PBEsol+DMFT gives CuNb2S5O (space group #1) (+1.5% uniaxial strain along [010]) a largest lasting moment of a d shell in the paramagnet of 0.053 μB, a largest instantaneous moment of a d shell of 1.620 μB and a mass enhancement of the quasiparticles of 1.025.
PBEsol+DMFT predicts that CaRhP (space group P-6m2) has a largest lasting moment of a d shell in the paramagnet of 0.086 μB, a largest instantaneous moment of a d shell of 1.116 μB and a mass enhancement of the quasiparticles of 1.079.
PBEsol+DMFT gives Mn2SnSe4 (space group #65) a largest lasting moment of a d shell in the paramagnet of 4.462 μB and a largest instantaneous moment of a d shell of 4.508 μB.
PBEsol+DMFT gives V4Fe5CoAl2 (space group #139) a largest lasting moment of a d shell in the paramagnet of 0.923 μB and a largest instantaneous moment of a d shell of 1.839 μB.
PBEsol+DMFT predicts that Nb2Pt3Zn (space group #123) has a largest lasting moment of a d shell in the paramagnet of 0.107 μB, a largest instantaneous moment of a d shell of 1.724 μB and a mass enhancement of the quasiparticles of 1.071.
PBEsol+DMFT predicts that Mo3S4Se2 (space group #156) (on the lattice of Zr3S4Se2) has a largest lasting moment of a d shell in the paramagnet of 1.561 μB, a largest instantaneous moment of a d shell of 2.292 μB and a mass enhancement of the quasiparticles of 2.584.
PBEsol+DMFT predicts that LiNi3 (space group #221) has a largest lasting moment of a d shell in the paramagnet of 0.275 μB, a largest instantaneous moment of a d shell of 1.004 μB and a mass enhancement of the quasiparticles of 2.209.
PBEsol+DMFT predicts that FeRhCoSi (space group #216) (-1% uniaxial strain along [001]) has a largest lasting moment of a d shell in the paramagnet of 2.684 μB and a largest instantaneous moment of a d shell of 2.848 μB.